Calculations on Cl₂Cs₃F₅Mn₂ in I4/mmm with r²SCAN+U yield a calculated energy gap of 4.91 eV.

With HSE, we obtain for Ca₃SeTe₂ in P3̄m1 a calculated energy gap of 2.28 eV.

With r²SCAN, we obtain for CSc₂ in Cmcm a calculated energy gap of 0.00 eV.

Calculations on BaGe₂ in P4₃32 with r²SCAN yield a calculated energy gap of 0.36 eV. Measurements on BaGe2 (orthorhombic, Pnma) find a band gap of 1.0 eV.

Calculations on CuF₆HPb in P1̄ with HSE yield a calculated energy gap of 2.39 eV.

Calculations on F₆Hg₂Ru in C2/m with HSE yield a calculated energy gap of 0.00 eV.

With r²SCAN, we obtain for Co₃Ho₂Si₅ in C2/c (remark: 4f levels left out) a calculated energy gap of 0.00 eV.

With r²SCAN, we obtain for CaAgAuSi2 in I-4m2 a calculated energy gap of 0.00 eV.

With r²SCAN+rVV10, we obtain for C4H10CuIN2 in C2/m a calculated energy gap of 2.41 eV.

Calculations on Li₂NpS₆Y₂ in C2/m with HSE yield a calculated energy gap of 2.88 eV.

Calculations on P₆Pt₄Sr in C2/c with HSE yield a calculated energy gap of 0.79 eV.

With HSE, we obtain for Mg₂Na₃Te₆U in C2/m a calculated energy gap of 1.25 eV.

With GW (G0W0 from r²SCAN), we obtain for ZnB9N in R-3m a calculated energy gap of 1.38 eV.

Calculations on MgPd₂Sb₂Zr in I4̄2d with HSE yield a calculated energy gap of 0.51 eV.

With HSE, we obtain for C₁₀H₉BrN₂O₃ in P1̄ a calculated energy gap of 2.88 eV.

Calculations on BaGeTe₂ in C2/c with HSE yield a calculated energy gap of 1.99 eV.

With HSE, we obtain for O₈RbS₂Sb in R32 a calculated energy gap of 5.22 eV.

With r²SCAN, we obtain for Ca₅Ni₂Sr₂ in Cmce a calculated energy gap of 0.00 eV.

With HSE, we obtain for NH₄Au(SCN)₂ in C2/c a calculated energy gap of 3.51 eV.

Calculations on AsRhS in P2₁3 with HSE yield a calculated energy gap of 1.92 eV. Experimentally, AsRhS (phase not stated) has a band gap of 1.2 eV.

With HSE, we obtain for PbS₄Sn₃ in Pm a calculated energy gap of 0.85 eV.

With HSE, we obtain for Dion–Jacobson LaNb₂O₇Rb in P4/mmm a calculated energy gap of 3.08 eV.

Calculations on Sc2MnAg in P4/mmm with r²SCAN yield a calculated energy gap of 0.00 eV.

With r²SCAN, we obtain for Au₄CuZn₇ in P1̄ a calculated energy gap of 0.00 eV.

With HSE, we obtain for O₇Rb₂Te₂ in Pbam a calculated energy gap of 2.62 eV.

With r²SCAN+rVV10, we obtain for K₄(CO₃)₂·3H₂O in C2/c a calculated energy gap of 4.86 eV.

Calculations on Na2SbO(OH)5 in P-1 with HSE yield a calculated energy gap of 5.27 eV.

With r²SCAN, we obtain for CuHfSnZn in Pmmm a calculated energy gap of 0.00 eV.

With r²SCAN+rVV10, we obtain for CsMn₄S₈ in R3̄m a calculated energy gap of 0.00 eV.

With HSE, we obtain for AuCeSb in P6₃/mmc a calculated energy gap of 0.00 eV.

With HSE, we obtain for Sb₂Se₅Sr₂ in Ima2 a calculated energy gap of 0.68 eV.

Calculations on Tl2SnCl4F2 in C2/m with r²SCAN+rVV10 yield a calculated energy gap of 3.31 eV.